CuLuFrS3 (#63) | r2SCAN+rVV10 | band centre from the Fermi level (filled shells, S 3p) -2.35 eV
C13H10FNO (#2) | r2SCAN+rVV10 | formation energy -0.18 eV per atom
Na3K2P3O10 (#15) | DFT-r2SCAN | elastic constant (C11) 88.7 GPa | elastic constant (C12) 25.0 GPa | elastic constant (C13) 20.2 GPa | elastic constant (C22) 79.6 GPa | elastic constant (C23) 13.6 GPa | elastic constant (C33) 97.1 GPa
Zn2CdF6 (#12) | DFT-r2SCAN | mean Bader charge (Cd) 1.54 e | mean Bader charge (Zn) 1.52 e | mean Bader charge (F) -0.76 e
Au2LaGeSi (#107) | DFT-r2SCAN | permittivity at 633 nm (ε1) 5.0 | permittivity at 633 nm (ε2) 19
CsRb2NpCl6 (P21/c) | r2SCAN+U | mean Bader basin volume (Cs) 39.1 Å³ | mean Bader basin volume (Rb) 29.9 Å³ | mean Bader basin volume (Np) 21.1 Å³ | mean Bader basin volume (Cl) 38.2 Å³
KLiSnSe2 (C2/m) | r2SCAN+rVV10 | hole density of states mass 2.4 m_e | effective density of valence states at 300 K 9.4e+19 per cm³ | distance to the next valence band 0.39 eV
PdLaGe2 (#63) | DFT-r2SCAN | interband ε2 (3 eV) 12 | interband ε2 (5 eV) 8.3
Mg2CaS3 (#164) | DFT-r2SCAN | elastic constant (C11) 135 GPa | elastic constant (C12) 41.7 GPa | elastic constant (C13) 39.8 GPa | elastic constant (C33) 141 GPa | elastic constant (C44) 50.2 GPa | elastic constant (C14) -0.6 GPa
NbAsO4 (#2) | r2SCAN+rVV10 | shear modulus 32.8 GPa | Young's modulus 80.9 GPa | Poisson ratio 0.23 | density 4.74 g/cm³ | hydrostatic bulk modulus 22.9 GPa | universal anisotropy index 8.5
RhNaCs2H6 (#164) | DFT-r2SCAN | field gradient Vzz (Cs) 10.7 ×10²¹ V/m² | field gradient's asymmetry (Cs) 0.00 | quadrupole coupling size (Cs) 0.884 MHz | highest NQR line (Cs) 0.190 MHz | field gradient Vzz (Na) -3.57 ×10²¹ V/m² | field gradient's asymmetry (Na) 0.00
Zn3Ti3O (#227) | DFT-r2SCAN | wavelength (dip in reflectance) 460 nm | reflectance (dip in reflectance) 44 %
RuAsP (#31) | DFT-r2SCAN | electrons per atom (filled shells, Ru 4d) 7.3 | band centre from the valence band top (filled shells, Ru 4d) -2.58 eV | electrons per atom (filled shells, As 4s) 1.6 | band centre from the valence band top (filled shells, As 4s) -10.93 eV | electrons per atom (filled shells, As 4p) 3.3 | band centre from the valence band top (filled shells, As 4p) -3.53 eV
FeV2O10P2 (#14) | r2SCAN+U shifted to the HSE06 gap | calculated onset above band gap 0.19 eV | onset of direct absorption at 10 per μm 3.59 eV | direct absorption at 589 nm 0.00 per μm | efficiency of an ideal solar cell 0.5 μm thick by direct absorption 10.0 %
AgPS3 (#12) | r2SCAN shifted to the HSE06 gap | refractive index at long wavelengths 2.40 | electronic permittivity 5.76 | refractive index at 589 nm 2.56 | birefringence at long wavelengths 0.222 | birefringence at 589 nm 0.291 | onset of direct absorption at 1 per μm 2.67 eV
strontium zinc niobate (#164) | DFT-r2SCAN | quadrupole coupling size (Nb) 7.65 MHz | highest NQR line (Nb) 1.27 MHz
ThGeTe (I4/mmm) | DFT-HSE06 | calculated band gap with spin-orbit coupling 0.00 eV
Cu8Si (#139) | DFT-r2SCAN | mean Bader charge (Cu) -0.01 e | mean Bader charge (Si) 0.09 e
Pd21La2Si6 (#225) | DFT-r2SCAN | nearest neighbours (Pd–Si) 2.38 Å | nearest neighbours (Pd–Pd) 2.68 Å | nearest neighbours (La–Pd) 2.88 Å
HoZn3 (Pnma) | DFT-r2SCAN | colour CIELAB (L*) 79 | colour CIELAB (a*) 1 | colour CIELAB (b*) 0.00 | colour CIELAB (C*) 1
Ga4PdIr3 (#123) | DFT-r2SCAN | mean Bader basin volume (Ir) 18.5 Å³ | mean Bader basin volume (Pd) 15.5 Å³ | mean Bader basin volume (Ga) 10.3 Å³
Ni3Sb(PO4)4 (Pm) | r2SCAN+U | states at Fermi level with spin-orbit coupling 0.07 per eV per atom
Ta4Zr3 (#139) | DFT-r2SCAN | absorption of a small sphere in water (400 to 700 nm) 18 μm²/μm³ | absorption of a small sphere in water (700 to 1350 nm) 4.0 μm²/μm³
Zn7Pd4La3 (#12) | DFT-r2SCAN | unscreened plasma energy of free electrons 3.56 eV | least unscreened plasma energy over polarisations 2.85 eV | lowest plasmon 12.28 eV | plasmonic quality −ε1/ε2 at 633 nm 0.57 | sunlight absorbed by an opaque piece 35 % | daylight through a 10 nm film 29 %